Simulation summary

We ran r2SCAN ΔSCF on indium gallium oxide (amorphous, 3 In per 1 Ga) (no defects introduced) (remark: such values missed their lab check; a learned potential made the glass) and found that its change in the average core-level binding-energy difference O 1s minus In 3d from crystalline In2O3, maximum among 8 quenched samples is 0.00 eV and its 1-sigma scatter of the change in the average XPS binding energy difference O 1s − In 3d (8 quenched samples) is 0.03 eV.
We ran optB88-vdW//rev-vdW-DF2 on SiCl4* → SiCl3* + Cl* on Si-terminated IrSi(011) (b < a < c) with 10.2 P nm⁻² preadsorbed (A = 1.57 nm²) (remark: not checked against measurements; the surface itself rearranges; the layer rearranges into a higher form than its reference, and a lower one may exist; an adsorbed state may be short-lived) and found that its surface reaction energy ΔE, each adsorbate in its own cell is 0.15 eV.
When tetragonal (P42/nmc) Hf0.5Zr0.5O2 with Sr on 6.25% of the cation sites and Ta on 12.5% of the cation sites (stress-free, one quasi-random Hf13Zr13Ta4Sr2O64 cell) is calculated with HSE06 on r2SCAN+rVV10 geometries (remark: not checked against measurements; the tetragonal cell is distorted, and is tetragonal only on average), the E_HOMO − E_HOMO(polar Pca2_1 phase), anion-aligned is 0.10 eV and the conduction band minimum relative to that of the polar Pca21 phase (aligned at the anions) is 0.05 eV.
We ran r2SCAN on HSE06 geometries on Au substituting for In in c-indium oxide (charge +1, spin 1/2, on the In site with 6 O at a mean 2.18 Å, about Ci symmetry, nucleus: O with 1 Au at 2.03 Å and 3 In at 2.22 to 2.27 Å, 2.03 Å from the atom with the most spin, mean of 4 alike) (remark: this charge is never the stable one; in a test radical the isotropic part was over 25% off the all-electron value) and found that its ¹⁷O A_iso is -8.97 MHz and its ¹⁷O anisotropic HFCC A_aniso (A∥ = A_iso + 2A_aniso) is -4.54 MHz.
When Re on Ti's site in tetragonal SrTiO3 in I4/mcm (charge +2, spin 1/2, about C1 symmetry, nucleus: O with 1 Re at 1.91 Å, 1 Ti at 2.09 Å and 2 Sr at 2.73 Å, 1.91 Å from the atom with the most spin, mean of 2 alike) is calculated with r2SCAN on HSE06 geometries (remark: some of the distortion may be the host's own; in a test radical the isotropic part was over 25% off the all-electron value), the ¹⁷O A_iso is -8.92 MHz and the ¹⁷O anisotropic HFCC A_aniso (A∥ = A_iso + 2A_aniso) is -12.1 MHz.
When the gas-phase protolysis Pt(MeCp)(CH3)2I + HI → Pt(MeCp)(CH3)I2 + CH4 is calculated with ωB97X-D3(BJ), the length of the first reactant's platinum–carbon bond undergoing reaction is 2.06 Å, the Mayer bond order (MBO) of the reactive Pt–C bond in the first reactant is 0.94, the Hirshfeld partial charge on the Pt atom of the first reactant is 0.45 e, the r(H-I) for the reacting bond of reactant 2 is 1.61 Å and the Mayer bond order of the second reactant's reacting hydrogen–iodine bond is 0.99.
We ran RPBE//rev-vdW-DF2 on the reaction Al(CH3CH(CH2)CH3)(CH2CHCH2)* → Al(CH2CHCH2)* + CH3CH(CH2)CH3* on Al-terminated Ni2Al3(10-11) (remark: this method puts whole depositions too far uphill) and found that its surface reaction energy ΔE, each adsorbate in its own cell is -0.22 eV.
We ran PBEsol on HSE06 geometries on F substituting for O paired with Ga substituting for Zr in monoclinic zirconia (charge -1, spin 1/2, on the O site with 3 Zr at a mean 2.09 Å, about C1 symmetry, nucleus: O with 3 Zr at 2.08 to 2.18 Å, 2.48 Å from the atom with the most spin) (remark: this charge is never the stable one) and found that its ¹⁷O A_iso is -29.9 MHz, its ¹⁷O anisotropic HFCC A_aniso (A∥ = A_iso + 2A_aniso) is -2.54 MHz, its oxygen-17 quadrupole coupling constant (QCC) is 0.34 MHz and its net unpaired spin inside the atomic Voronoi polyhedron is 0.036 electrons.
We ran optB88-vdW//rev-vdW-DF2 on Si3H8* → SiH3SiH2* + SiH3* on tetragonal WSi2(112) (Si-terminated) with 14.5 Si/nm² preadsorbed (A = 1.24 nm²) (remark: the same calculation in rev-vdW-DF2 missed its lab check on clean surfaces' barriers; the surface itself rearranges; the layer rearranges into a lower form than its reference; an adsorbed state may be short-lived; the search may have missed a lower arrangement of the layer) and found that its reaction barrier measured from the adsorbed reactant is 1.13 eV.
We ran r2SCAN-D4//ωB97X-D3(BJ) on the reactant complex of the gas-phase ligand exchange TiH3F + BH3 → TiH4 + BH2F (singlet) (remark: not checked against measurements) and found that its ΔH(298 K) relative to separated reactants is -248.6 kJ mol⁻¹.
When a vacancy on the O sublattice in theta-alumina (3-fold Al-coordinated O site, mean distance 1.83 Å, total magnetic moment 0 μB for q = +2 and 1 μB for q = +1) is calculated with r²SCAN (remark: one charge is never the lowest (negative U)), the ΔQ (+2/+1) is 6.47 amu^½ Å and the maximum atomic displacement between charge states +2 and +1 is 1.14 Å.
We ran LAK on r2SCAN geometries on an O atom (bonded to 1 In, 2 Ga and 1 Zn at 1.93 to 2.16 Å) in amorphous oxide with a metal composition of In:Ga:Zn = 1:3:2 (quenched structure 6, no defects) (remark: such values missed their lab check; a learned potential made the glass) and found that its ¹⁷O quadrupole coupling constant (C_Q) is -2.38 MHz.
We ran r2SCAN-D4//ωB97X-D3(BJ) on gaseous CoCp(thf) (name: (cyclopentadienyl)(tetrahydrofuran)cobalt) (remark: not checked against measurements; the ion is at best metastable) and found that its vertical electron detachment energy of the weakly bound anionic fragment complex is 1.50 eV.
We ran HSE06 on r2SCAN geometries on interstitial Mo in amorphous Al3O3N (charge state q = +3, electron chemical potential at midgap, average over the cells' most stable sites) (remark: not checked against measurements; a learned potential made the glass; the glass settled further in some cells) and found that its solution energy relative to a free molybdenum atom is -1.86 eV.
We ran rev-vdW-DF2 on Ru(acac)2(CO)2 adsorbed on Ru(10-15) precovered with 10.6 B per nm² (1.69 nm² cell, acac: acetylacetonate) (remark: this method missed its lab check on clean surfaces; the surface itself rearranges; the search may have missed a lower arrangement of the layer) and found that its Ead (negative = bound) is -2.88 eV.
When an O atom (bonded to 2 In and 1 Zn; 3.15 Å from the defect) at an O vacancy holding one H (charge +1; as H on metal; the missing O was bonded to 4 Zn; nearest metals Zn at 1.9 Å, Zn at 1.9 Å, Zn at 2.4 Å, Zn at 3.1 Å and Zn at 3.2 Å) in indium zinc oxide (amorphous, 1 In per 2 Zn) is calculated with r²SCAN (remark: not checked against measurements; a learned potential made the glass; without the cell's charged background, about 0.2 eV higher per unit of positive charge; with the core hole its sign may differ), the initial-state O 1s binding energy relative to the average for oxygen in the defect-free film is 0.07 eV and the initial-state ΔBE(O 1s) vs. the same atom without the defect is 0.16 eV.